trigonal Bi₂Te₃ in P3̄m1, trigonal, +2% biaxial strain in the (0001) plane, other dimensions held by DFT-LDA -> electron effective mass m* 0.10 m_0; vs measured: unstrained Bi2Te3 (tetradymite, R-3m): electron mass 0.58 m_e (density-of-states)
orthorhombic LiC₂N₃ in Cmcm, orthorhombic by TASK (remark: doubtful) -> electron effective mass m* 1.39 m_0
monoclinic GeH₂Cl₂ in C2/m, monoclinic by MS2 -> electron effective mass m* 0.55 m_0
PbZn3Se2Te2 in Pmm2, on the lattice of CdZn3Se2Te2 by DFT (PBEsol) -> electron effective mass m* 0.24 m_0
monoclinic C₂H₆Zn in P2₁/c, monoclinic by TASK -> electron effective mass m* 1.19 m_0
SrTaNO2 in Pmc21, -1% uniaxial strain along [010] by WC -> electron effective mass m* 0.60 m_0
orthorhombic SeO₃ in Cmcm, orthorhombic, at 2 GPa by DFT-LDA (remark: doubtful: it relaxed to a cell whose proportions differ from the given one's by over 8%) -> electron effective mass m* 0.52 m_0
rhombohedral KTlI₂ in R3̄m, rhombohedral, at 2 GPa by GLLB-SC -> electron effective mass m* 0.44 m_0
orthorhombic C₄H₄I₂ZnN₂ in Imma, orthorhombic by HSE06+D3(BJ) -> electron effective mass m* 1.47 m_0
orthorhombic C₅H₃I₂N in Fmm2, orthorhombic, +1.5% uniaxial strain along [100] by rVV10 -> electron effective mass m* 0.86 m_0
orthorhombic LuTaO₄ in Cmc2₁, orthorhombic, +3% uniaxial strain along [001] by LAK -> electron effective mass m* 1.60 m_0
tetragonal ordered CdS₀.₈Se₀.₂ in I4/m, tetragonal by MGGAC (remark: doubtful) -> electron effective mass m* 0.25 m_0
tetragonal Zr₂Pd₂InBi in I4̄2d, tetragonal by mBEEF (remark: doubtful) -> electron effective mass m* 0.58 m_0
coesite (SiO₂), +1.6% biaxial strain in the (010) plane, other dimensions held by r2SCAN meta-GGA -> electron effective mass m* 0.47 m_0; vs measured: SiO2 (amorphous): electron mass 0.5 m_e (film, tunnelling effective mass, thermally grown thin oxide, Fowler-Nordheim tunnelling)
monoclinic Sr₄Ca₂SnGeSe₈ in C2/m, monoclinic, +2.4% shear strain between [001] and [010] by DFT (PBEsol) (remark: doubtful) -> electron effective mass m* 0.28 m_0
gamma-MgH₂, +1.6% uniaxial strain along [010] by r2SCAN+D4 -> electron effective mass m* 0.53 m_0
triclinic C₄H₆N₄O₃S₂ in P1̄, triclinic, at 3 GPa by rVV10 -> electron effective mass m* 2.38 m_0
tetragonal CO₂ in P4₂/mnm, tetragonal, at 2 GPa by MGGAC -> electron effective mass m* 0.72 m_0
rhombohedral MgB₂GeO₆ in R3̄, rhombohedral, +1.5% shear strain between [1-100] and [0001] by r2SCAN meta-GGA -> electron effective mass m* 1.05 m_0
trigonal Al₆Se₅S in P3m1, trigonal, +1.5% biaxial strain in the (0001) plane by r2SCAN+D3(BJ) -> electron effective mass m* 0.47 m_0
tetragonal CaAs₂O₄ in I4/mmm, tetragonal by HSE06 hybrid DFT -> electron effective mass m* 0.28 m_0
tetragonal Ba₄CuAuSb₂ in P4/mmm, tetragonal by r2SCAN meta-GGA -> electron effective mass m* 0.19 m_0
tetragonal CsNaVF₂Br₄ in I4̄m2, tetragonal by HSE06 hybrid DFT (remark: doubtful) -> electron effective mass m* 8.06 m_0
CsMg3ZnPAs2 in Pmm2, -1.5% biaxial strain in the (010) plane by GAM -> electron effective mass m* 0.23 m_0